Computed values

Task: estimate the r2SCAN+U result for CsVS2O8 in P-3.
Answer: rms vibrational amplitude of cesium along a single axis at T = 0 K 0.049 Å, rms vibrational amplitude of vanadium along a single axis at T = 0 K 0.041 Å, rms vibrational amplitude of sulfur along a single axis at T = 0 K 0.043 Å and rms vibrational amplitude of oxygen along a single axis at T = 0 K 0.063 Å

Q: What does DFT (r2SCAN) give for Na3NpO4 in Fmmm?
A: The rms vibrational amplitude of sodium along a single axis at T = 0 K is 0.067 Å, the rms vibrational amplitude of neptunium along a single axis at T = 0 K is 0.027 Å and the rms vibrational amplitude of oxygen along a single axis at T = 0 K is 0.059 Å.

Q: What does r2SCAN+rVV10 give for BiCuSr in P63/mmc?
A: The rms vibrational amplitude of strontium along a single axis at T = 0 K is 0.045 Å, the rms vibrational amplitude of copper along a single axis at T = 0 K is 0.052 Å and the rms vibrational amplitude of bismuth along a single axis at T = 0 K is 0.035 Å.

Task: estimate the r2SCAN+U result for SnCrAlO6 in P42nm.
Answer: rms vibrational amplitude of aluminum along a single axis at T = 0 K 0.044 Å, rms vibrational amplitude of chromium along a single axis at T = 0 K 0.036 Å, rms vibrational amplitude of tin along a single axis at T = 0 K 0.031 Å and rms vibrational amplitude of oxygen along a single axis at T = 0 K 0.052 Å

Q: What does r2SCAN+rVV10 give for InZn2AgTe4 in I-42m?
A: The rms vibrational amplitude of silver along a single axis at T = 0 K is 0.051 Å, the rms vibrational amplitude of zinc along a single axis at T = 0 K is 0.052 Å, the rms vibrational amplitude of indium along a single axis at T = 0 K is 0.043 Å and the rms vibrational amplitude of tellurium along a single axis at T = 0 K is 0.041 Å.

Q: What does DFT (r2SCAN) give for rock-salt TaC in Fm-3m?
A: The rms vibrational amplitude of tantalum along a single axis at T = 0 K is 0.027 Å and the rms vibrational amplitude of carbon along a single axis at T = 0 K is 0.049 Å.

Q: What does DFT (r2SCAN) give for Sc2Se3 in C2/m?
A: The rms vibrational amplitude of scandium along a single axis at T = 0 K is 0.048 Å and the rms vibrational amplitude of selenium along a single axis at T = 0 K is 0.042 Å.

Q: What does DFT (r2SCAN) give for BiSrBa3O6 in R-3?
A: The rms vibrational amplitude of barium along a single axis at T = 0 K is 0.038 Å, the rms vibrational amplitude of strontium along a single axis at T = 0 K is 0.041 Å, the rms vibrational amplitude of bismuth along a single axis at T = 0 K is 0.030 Å and the rms vibrational amplitude of oxygen along a single axis at T = 0 K is 0.068 Å.

Q: What does DFT (r2SCAN) give for Mg2SrS3 in P-3m1?
A: The rms vibrational amplitude of strontium along a single axis at T = 0 K is 0.041 Å, the rms vibrational amplitude of magnesium along a single axis at T = 0 K is 0.062 Å and the rms vibrational amplitude of sulfur along a single axis at T = 0 K is 0.052 Å.

Q: What does r2SCAN+rVV10 give for C4H8Li2O8 in P-1?
A: The rms vibrational amplitude of lithium along a single axis at T = 0 K is 0.086 Å, the rms vibrational amplitude of hydrogen along a single axis at T = 0 K is 0.129 Å, the rms vibrational amplitude of carbon along a single axis at T = 0 K is 0.057 Å and the rms vibrational amplitude of oxygen along a single axis at T = 0 K is 0.070 Å.

Q: What does DFT (r2SCAN) give for Tb2SrO4 in Pnma?
A: The rms vibrational amplitude of strontium along a single axis at T = 0 K is 0.040 Å, the rms vibrational amplitude of terbium along a single axis at T = 0 K is 0.030 Å and the rms vibrational amplitude of oxygen along a single axis at T = 0 K is 0.057 Å.

Task: estimate the r2SCAN+U result for RbMoS2O8 in P-3.
Answer: rms vibrational amplitude of rubidium along a single axis at T = 0 K 0.055 Å, rms vibrational amplitude of molybdenum along a single axis at T = 0 K 0.036 Å, rms vibrational amplitude of sulfur along a single axis at T = 0 K 0.043 Å and rms vibrational amplitude of oxygen along a single axis at T = 0 K 0.065 Å

Task: estimate the DFT (r2SCAN) result for SnCuGd3S7 in P63.
Answer: rms vibrational amplitude of gadolinium along a single axis at T = 0 K 0.037 Å, rms vibrational amplitude of copper along a single axis at T = 0 K 0.052 Å, rms vibrational amplitude of tin along a single axis at T = 0 K 0.038 Å and rms vibrational amplitude of sulfur along a single axis at T = 0 K 0.052 Å

Q: What does DFT (r2SCAN) give for NaVS2 in R3m?
A: The rms vibrational amplitude of sodium along a single axis at T = 0 K is 0.069 Å, the rms vibrational amplitude of vanadium along a single axis at T = 0 K is 0.047 Å and the rms vibrational amplitude of sulfur along a single axis at T = 0 K is 0.051 Å.

Task: estimate the DFT (r2SCAN) result for AuCu3S2 in P1.
Answer: rms vibrational amplitude of copper along a single axis at T = 0 K 0.057 Å, rms vibrational amplitude of gold along a single axis at T = 0 K 0.040 Å and rms vibrational amplitude of sulfur along a single axis at T = 0 K 0.051 Å

Task: estimate the DFT (r2SCAN) result for ZnScRhO4 in Imma.
Answer: rms vibrational amplitude of zinc along a single axis at T = 0 K 0.041 Å, rms vibrational amplitude of scandium along a single axis at T = 0 K 0.042 Å, rms vibrational amplitude of rhodium along a single axis at T = 0 K 0.030 Å and rms vibrational amplitude of oxygen along a single axis at T = 0 K 0.051 Å